DFT results

Q: What does B3LYP-D4/C-PCM with no outer waters give for [B(HO₂)(OH)₃]⁻ dissolved in water (tetrahedral, singlet, ligand bound by 1 O, protonated at O; ligand, in any protonation state: peroxide)?
A: The highest ν_harm is 3819 cm⁻¹.

Task: estimate the PBE0-D3(BJ) result for gaseous RhCp(CO)(SMe2).
Answer: shortest Rh-C distance, centre to ligand 1.810 Å, d_max(Rh-C), center to ligand 2.291 Å, Rh-S bond length (central atom to ligand) 2.266 Å, IAO charge on the central Rh 0.38 e and net Bader charge on the Rh center 0.35 e

Task: estimate the transition-state theory on optB88-vdW//r2SCAN+rVV10 (no better than guessing on published processes) result for the initial uptake of MoO2Cl2 after the inhibitor (dimethylamino)trimethylsilane (100 Pa; a layer with a one-molecule gap in each cell wherever it stays) on clean TiN(100) vs. a-HfO₂ with 6.7 OH/nm² (gas-phase precursor at a pressure of 10 Pa) (remark: r2SCAN+rVV10 missed its lab check on sticking probabilities; first steps on ideal surfaces, not a film's selectivity; one patch of a glass that a learned potential made; this approach missed its lab check on selectivity).
Answer: log10 of the uptake rate on TiN(100) over that on HfO₂ at 250 °C 0.0

Q: What does HSE06 on r2SCAN+rVV10 geometries give for a slab model of the tetragonal Hf₀.₅Zr₀.₅O₂ (110) surface (P42/nmc, free-standing, 6 cation layers) (Miller indices referred to a 3.6 × 3.6 × 5.2 Å cell, alternating Hf and Zr planes, 1 O adsorbed as peroxide per 26 Å² cell on each surface) (remark: not checked against measurements; it may have no barrier to the lower form; only metastable; the k-mesh can miss a band edge)?
A: The electron affinity from the bulk band edge for the surface with the higher vacuum level is 2.80 eV and the bulk-based EA of the surface with the lower E_vac is 2.71 eV.

Task: estimate the HSE result for nitrogen incorporated in place of oxygen in an amorphous In-Ga-O network (In-to-Ga ratio of 1 to 1) (O site, originally CN = 3 with r(O–Ga) = 1.90, 1.92 Å and r(O–In) = 2.24 Å, E_C − E_F = 0, w.r.t. ½N₂ and ½O₂) (remark: a learned potential made the glass; not checked against measurements, and a related check on crystals missed; a single hole may be bound too weakly; one site in one model; may include the glass's own relaxation).
Answer: defect formation energy E^f[X^q] for q = 0 4.32 eV

Task: estimate the RPBE//rev-vdW-DF2 result for the surface dissociation step HCHO* + * → CH₂* + O* on Al/Ir-terminated IrAl(110) (remark: not checked against measurements).
Answer: reaction energy at infinite separation of the adsorbed species -0.31 eV

Q: What does B2GP-PLYP-D3(BJ)//ωB97X-D3(BJ) give for the gas-phase dissociative electron attachment e⁻ + SiHBr → SiBr + H⁻ (remark: not checked against measurements)?
A: The minimum energy thermochemically required for the reaction at 0 K is 2.47 eV.

Q: What does r2SCAN+rVV10 on r2SCAN geometries give for decohesion at a (0001) layer of lithium atoms substituting for ruthenium in hexagonal Ru in P6₃/mmc (Li areal density 3.95 nm⁻², i.e. 1 per 4 in-plane primitive cells, uncharged cell, interlayer spacing 2.13 Å at the cut) (remark: not checked against measurements)?
A: The ideal work of separation to form two relaxed surfaces is 5.63 J m⁻².

Task: estimate the HSE06//r2SCAN+rVV10 result for H/ZnO(10-10) (wurtzite, 6.0 H nm⁻² on the clean surface) (surface area of 1.34 nm² per cell).
Answer: E_VBM − E_vac for the upper half of the slab -3.95 eV and vacuum-referenced CBM projected on the upper half of the slab -3.74 eV

Task: estimate the detailed balance with unit sticking on rev-vdW-DF2 result for RhF₅* on Rh(111) (remark: this method missed its lab check on binding energies).
Answer: log10 k_des (s⁻¹) at 200 °C -31.2, log10 k_des (s⁻¹) at 300 °C -22.6 and log10 k_des (s⁻¹) at 400 °C -16.6

Task: estimate the B3LYP-D4/C-PCM result for the Ge(OH)₃-OGe(OH)₃ cluster model of GeO₂ at the first transition state of germanium–oxygen bond scission by OH⁻ in water (3 further explicit waters, etchant at 1 mol/L, associative path; at this point: Ge-O forms and H transfer).
Answer: Ge–O distance to the leaving group 1.807 Å, imaginary-mode frequency ν_i (magnitude) 670 cm⁻¹, forming Ge–O bond distance 2.078 Å and angle θ between the incipient bond and the bond to the leaving group (LG) 88 deg

Q: What does RPBE//r2SCAN+rVV10 give for the reaction NH2(surface) + 1/2 Cl2(g) → Cl(surface) + 1/2 N2(g) + H2(g) on AlN(10-10), with one NH2 on each top Al and one H on each top N, after replacing 6.5 NH2 per nm² by Cl (surface area of 0.93 nm² per cell) (remark: not checked against measurements)?
A: The avg. reaction energy, zero to current coverage is -0.87 eV.

Q: What does r2SCAN ΔSCF on HSE06 geometries give for a P atom (bonded to 3 Ga at 2.39 to 2.40 Å and 1 In at 2.53 Å; 0.7 Å into the In0.5Ga0.5P from the interface) in a stack of pseudomorphic In0.5Ga0.5P on GaAs(001) (remark: atoms' shifts narrowly missed their lab check; one small model of the interface; the alloy is an ordered stand-in)?
A: The P 2p chemical shift from the average binding energy in the bulk-like region of the In₀.₅Ga₀.₅P is 0.09 eV.

Task: estimate the HSE06 on r2SCAN geometries result for Rh on Si's site at the Frank partial of interstitial type in Si in Fd-3m (Burgers vector 1/3⟨111⟩, line along ⟨110⟩, fault plane (111), core structure: 5/7 ring, with every atom fourfold, one defect per 15.4 Å of line) (remark: the same calculation in r2SCAN missed its lab check).
Answer: segregation energy from the bulk (charge state +1) to the dislocation core (charge state 0), Fermi level at mid-gap, sign chosen so that positive means attraction 1.44 eV, segregation energy to the dislocation for charge state +1, sign chosen so that positive means attraction 1.24 eV, segregation energy to the dislocation for charge state 0, sign chosen so that positive means attraction 1.45 eV and segregation energy to the dislocation for charge state -1, sign chosen so that positive means attraction 1.56 eV

Task: estimate the r²SCAN result for one oxygen atom introduced into the amorphous WSi₂ structure (in one cell, at the highest saddle of the easiest endless path, with nearby atoms Si 1.71, Si 1.77, Si 1.96, W 2.58 Å away) (remark: a learned potential made the glass).
Answer: Bader effective charge of O -1.72 e, approximate partial molar volume of oxygen (per atom) 9.8 Å³ and max. host atom displacement (Si moves most) 0.94 Å

Task: estimate the r2SCAN with semicore states result for a Ga atom (bonded to 5 O at 1.88 to 2.03 Å) in amorphous Ga₂O₃ (no defects, quench #1) (remark: such values missed their lab check; a learned potential made the glass).
Answer: NQCC C_Q for Ga-71 10.1 MHz

Q: What does HSE give for the point defect Ga_Si in alpha-quartz SiO₂ (μ_i = μ_i(pure element) for every species) (remark: a lower state may be missing; not checked against measurements)?
A: The formation energy with the Fermi level at midgap is 3.97 eV, the most stable charge state with the Fermi level at midgap is -1 e, the ΔE_f(q = +1) with the Fermi energy at the VBM is 6.30 eV, the ΔE_f(q = 0) with the Fermi energy at the VBM is 6.48 eV and the ΔE_f(q = -1) with the Fermi energy at the VBM is 7.88 eV.

Q: What does ωB97X-D3(BJ) give for gaseous MoCl3(OtBu)⁻ (quartet, anion of: (tert-butoxo)trichloromolybdenum)?
A: The largest Cl–Mo–O bond angle is 123 deg.

Q: What does LAK on r2SCAN geometries give for GaN (space group P6_3mc) doped with 6.1×10²⁰ cm⁻³ of Sn replacing 1.39% of the Ga atoms (periodic charge-neutral doping, pristine r2SCAN lattice constants, SOC not included) (remark: not checked against measurements)?
A: The electron Fermi energy referenced to the conduction band edge is 0.886 eV.

Task: estimate the harmonic transition-state theory on RPBE//rev-vdW-DF2 result for the dissociation of adsorbed CCHCHCHCC into adsorbed CHCHCHC and C2 on the Al-terminated Al₃Ti(110) surface (remark: the barrier may be too low, as DFT didn't follow the whole path).
Answer: log10 of the forward rate constant in s⁻¹ at 200 °C 3.3, log10 of the forward rate constant in s⁻¹ at 300 °C 5.1, log10 of the forward rate constant in s⁻¹ at 400 °C 6.3 and log10(k_rev/s⁻¹) at 300 °C, per site at unit coverages 2.9

Task: estimate the harmonic transition-state theory on rev-vdW-DF2 result for the reaction MoH2* → MoH* + H* on Si-terminated Mo3Si(110) (remark: this method missed its lab check on barriers).
Answer: log10 of the forward rate constant in s⁻¹ at 200 °C 10.9, log10 of the forward rate constant in s⁻¹ at 300 °C 11.3 and log10 of the forward rate constant in s⁻¹ at 400 °C 11.6

Task: estimate the r²SCAN result for a Zn atom (bonded to 4 O; 2.14 Å from the defect) at an O vacancy (charge 0; the missing O was bonded to 1 In, 1 Ga and 2 Zn; nearest metals Ga at 1.5 Å, In at 2.0 Å, Zn at 2.1 Å, Zn at 2.8 Å and Zn at 2.9 Å) in In-Ga-Zn oxide (amorphous, 5:1:6 metal atomic ratio) (remark: such values missed their lab check; a learned potential made the glass; the sign means little, as η is near 1).
Answer: zinc-67 quadrupolar coupling C_Q -20.2 MHz and electric field gradient asymmetry parameter 0.99

Q: What does r2SCAN ΔSCF give for an O atom (neighbours Ga at 1.80 Å (which has 4 O), Zn at 1.92 Å (4 O), Zn at 1.93 Å (5 O)) in amorphous gallium-zinc oxide (2:1 Ga:Zn) (no defects, quench #2) (remark: not checked against measurements; a learned potential made the glass)?
A: The core-electron binding energy shift ΔCEBE of O 1s from the O mean in the defect-free film is -0.62 eV.

Q: What does r2SCAN+rVV10 give for the reaction Ta-O + NH3 → Ta-NH2 + H-O of one molecule with one Ta-O bond in a-Ta₂O₅ (single reaction site picked for a low TS: breaking bond 2.04 Å, first shell of attacked Ta 6 O, first shell of leaving O 2 Ta, angle at leaving atom 159°) (remark: this method missed its lab check on reaction energies; a learned potential made the glass; other bonds change too; the search is unsure in glasses with a metal; the attacked bond doesn't fully break; includes a lasting rearrangement of the glass)?
A: The E(product) − E(empty glass) − E(free molecule) is -0.25 eV.